Simulation summary

Compound; Space group; System; Functional; Computed band gap [eV]; experiment
Ag1 In2 Ni1 Pd2; P3m1, #156; -; HSE06; 0.00; -
Pb2 S4 Sn1 Zn1; P4/mmm, #123; -; HSE06; 0.54; -
B2 IrAl; Pm-3m, #221; under 12 GPa pressure; PBEsol; 0.00; -
F6 Zn1 Zr1; R-3, #148; -; r²SCAN; 6.51; -
Ta5V3N8; Amm2; -; r²SCAN; 0.00; -
Mn1 O6 Re1 Sn2; Fm-3m, #225; with the lattice vectors of Pb2MnReO6; r2SCAN-L; 0.00; -
Hf1 S2 Se4 Sn2; Cm, #8; +2.4% axial strain in the [010] direction; HSE06+D3; 1.29; -
corundum-type In2O3; R-3c; +6.75% shear strain between [1-100] and [11-20]; HSE06; 2.67; unstrained In2O3 (corundum (α), R-3c): optical gap 3.7 eV
Li3 Np1 S4; Fmmm, #69; -; N12; 0.00; -
C4 N5 S3; P-1, #2; under 4.5 GPa pressure; MS-PBEl; 0.00; -
Ba2TiSnO6; P4/mmm; +3.6% shear strain between [001] and [110]; HSE06; 4.04; -
MnPt4Cu3; Pmmm; -; HSE06; 0.00; -
O6 Pb1 Sr2 Zr1; R3, #146; -; QSGW; 5.31; -
Hf1 O4 V1; P-421m, #113; -; PBEsol+SOC; 0.00; -
C3 Ge2 S3 Si1 Zn3; P31m, #157; P31m configuration, 67% heteroatomic pairs; HSE06@PBE; 2.49; -
C6H8O4; P1, #1; under 4 GPa pressure; rVV10; 2.90; -